calcium magnesium tantalum nitride (Ca3MgTa2N6) (#12) | DFT (r2SCAN) | shear modulus μ 130 GPa | tensile modulus 312 GPa
Mn2Ge (Pnma) | DFT (r2SCAN) | shear modulus μ 39 GPa | tensile modulus 98 GPa
PON (P41) | DFT (r2SCAN) | shear modulus μ 68 GPa | tensile modulus 135 GPa
scandium magnesium boride (ScMgB4) (#191) | DFT (r2SCAN) | shear modulus μ 146 GPa | tensile modulus 340 GPa
MgSc3CrZr3N8 (R-3m) | DFT (r2SCAN) | shear modulus μ 171 GPa | tensile modulus 410 GPa
LiLuPt3Be13 (P3m1) | DFT (r2SCAN) | shear modulus μ 125 GPa | tensile modulus 292 GPa
Nb-Ir-Al compound Nb2IrAl3 (#194) | DFT (PBEsol) | shear modulus μ 105 GPa | tensile modulus 265 GPa
Ti-Pt-Hg compound TiPt5Hg2 (#123) | DFT (r2SCAN) | shear modulus μ 58 GPa | tensile modulus 159 GPa
SiC3 (#12) | DFT (r2SCAN) | shear modulus μ 26 GPa | tensile modulus 70 GPa
copper tantalum niobium oxide (Cu2Ta3NbO11) (#9) | r2SCAN+U | shear modulus μ 56 GPa | tensile modulus 154 GPa
Hf2Ta2N3 (I4/mmm) | DFT (PBEsol) | shear modulus μ 152 GPa | tensile modulus 387 GPa
CuCoVO5H (#19) | DFT (r2SCAN) | shear modulus μ 44 GPa | tensile modulus 111 GPa